First-principles data

formula & method & remark & calculated Eg excluding tail states [eV] \\
\hline
glassy As14Si10Te76 & HSE06 hybrid DFT & a learned potential made the glass & 1.39 \\
glassy Ge36S64 & HSE06 hybrid DFT & a learned potential made the glass & 2.85 \\
glassy Ge36Si16Se48 & HSE06 hybrid DFT & a learned potential made the glass & 2.01 \\
glassy Ge35Si15Se39Te11 & r2SCAN+D3 & a learned potential made the glass & 1.46 \\
glassy Ge9Si9S82 & r2SCAN+D3 & a learned potential made the glass & 2.62 \\
glassy As47Ge11.5Se36.5S5 & HSE06 hybrid DFT & a learned potential made the glass & 1.97 \\
glassy As41Sb18Te41 & HSE06 hybrid DFT & a learned potential made the glass & 1.31 \\
glassy As27Ge18Sb10Te36.9Se8.1 & HSE06 hybrid DFT & a learned potential made the glass & 1.45 \\
amorphous As30Ge18Si10Te34.4Se7.6 & HSE06 hybrid DFT & a learned potential made the glass & 1.59 \\
glassy As21Ge10Ga9Te60 & r2SCAN+D3 & a learned potential made the glass & 1.01 \\
glassy Si20Ge13S67 & HSE06 hybrid DFT & a learned potential made the glass & 3.36 \\
glassy As19Ge17Te64 & HSE06 hybrid DFT & a learned potential made the glass & 1.39 \\
glassy As27Si18Te45.1Se9.9 & HSE06 hybrid DFT & a learned potential made the glass & 1.71 \\
amorphous Ge25As16Te59 & HSE06 hybrid DFT & a learned potential made the glass & 1.35 \\
glassy Ge31As27Te34.4Se7.6 & HSE06 hybrid DFT & a learned potential made the glass & 1.40 \\
glassy As19Te62.4S18.6 & HSE06 hybrid DFT & a learned potential made the glass & 1.39 \\